Simulation summary

Task: estimate the HSE03 result for Pd$_{2}$Ni (space group #139) (alternating spin-up and spin-down (110) planes) (remark: doubtful: it includes the strain energy of another functional's geometry).
Answer: ΔE relative to the ferromagnetic (FM) start 119.7 meV per Ni atom

Q: What does HSE give for Au$_{3}$Ni$_{5}$ (space group #119) (spin-unpolarized) (remark: doubtful: it includes the strain energy of another functional's geometry)?
A: The ΔE relative to the ferromagnetic (FM) start is 514.4 meV per Ni atom.

Q: What does PBEsol+SOC give for Ni$_{5}$Si (space group #65) (alternating spin-up and spin-down (100) planes) (remark: doubtful: it includes the strain energy of another functional's geometry)?
A: The ΔE relative to the ferromagnetic (FM) start is 0.04 meV per Ni atom.

Q: What does r²SCAN give for InNiF6 (space group R-3) (no spin) (remark: doubtful: it includes the strain energy of another functional's geometry)?
A: The ΔE relative to the ferromagnetic (FM) start is 503.7 meV per Ni atom.

Task: estimate the r²SCAN result for NiAg (space group #51) (alternating spin-up and spin-down (010) planes) (remark: doubtful: it includes the strain energy of another functional's geometry).
Answer: ΔE relative to the ferromagnetic (FM) start 23.89 meV per Ni atom

Task: estimate the r²SCAN result for PtNi4Zn (space group Cmmm) (spins alternating (001) planes) (remark: doubtful: it includes the strain energy of another functional's geometry).
Answer: ΔE relative to the ferromagnetic (FM) start 59.31 meV per Ni atom

Q: What does LAK give for Pt4NiAg (space group P4/mmm) (no spin) (remark: doubtful: it includes the strain energy of another functional's geometry)?
A: The ΔE relative to the ferromagnetic (FM) start is 400.5 meV per Ni atom.

Q: What does HISS give for PdNi3 (space group C2/m) (no spin) (remark: doubtful: it includes the strain energy of another functional's geometry)?
A: The ΔE relative to the ferromagnetic (FM) start is 805.5 meV per Ni atom.

Task: estimate the GGA-PBEsol result for LaNi$_{2}$S$_{4}$ (space group #88) (alternating spin-up and spin-down (001) planes) (remark: doubtful: the cells may differ in a second way, such as a distortion that only some of them made, so their differences needn't come from the stated change).
Answer: ΔE relative to the ferromagnetic (FM) start 7.35 meV per Ni atom

Task: estimate the r²SCAN result for Sn2NiF6 (space group P-3) (no spin) (remark: doubtful: it includes the strain energy of another functional's geometry).
Answer: ΔE relative to the ferromagnetic (FM) start 2088 meV per Ni atom

Task: estimate the RPA@PBEsol result for Ni$_{5}$Al$_{3}$ (space group #156) (spin-unpolarized) (remark: doubtful: it includes the strain energy of another functional's geometry).
Answer: ΔE relative to the ferromagnetic (FM) start 29.92 meV per Ni atom

Task: estimate the MS1 result for Ni$_{7}$Zn$_{3}$ (space group #12) (spin-unpolarized) (remark: doubtful: it includes the strain energy of another functional's geometry).
Answer: ΔE relative to the ferromagnetic (FM) start 38.13 meV per Ni atom

Q: What does HSE give for La$_{2}$NiAlO$_{6}$ (space group #148) (alternating spin-up and spin-down (10$\bar{1}$1) planes) (remark: doubtful: it includes the strain energy of another functional's geometry)?
A: The ΔE relative to the ferromagnetic (FM) start is -474.4 meV per Ni atom.

Task: estimate the GGA-PBEsol result for CsRbCdNiF$_{6}$ (space group #216) (spin-unpolarized).
Answer: ΔE relative to the ferromagnetic (FM) start 901.9 meV per Ni atom

Task: estimate the OFR2 result for Ni2Pd8Ga (space group C2/m) (spins alternating (110) planes) (remark: doubtful: it includes the strain energy of another functional's geometry).
Answer: ΔE relative to the ferromagnetic (FM) start 49.95 meV per Ni atom

Task: estimate the WC result for Pd$_{6}$NiAu (space group #123) (spin-unpolarized) (remark: doubtful: it includes the strain energy of another functional's geometry).
Answer: ΔE relative to the ferromagnetic (FM) start 75.44 meV per Ni atom